Calculated properties

Task: estimate the HSE06 on r2SCAN geometries result for an O atom (bonded to 2 In and 1 Zn; 3.38 Å from the defect) at an O vacancy holding one H (charge +1; as H on metal; the missing O was bonded to 2 Ga and 1 Zn; nearest metals Zn at 2.0 Å, Ga at 2.5 Å, Ga at 3.3 Å, In at 3.6 Å and In at 3.7 Å) in low-density amorphous InGaZnO$_{4}$ (4.75 g/cm³) (remark: such values missed their lab check; a learned potential made the glass; includes a lasting rearrangement of the glass).
Answer: ¹⁷O quadrupolar coupling constant C_Q 5.47 MHz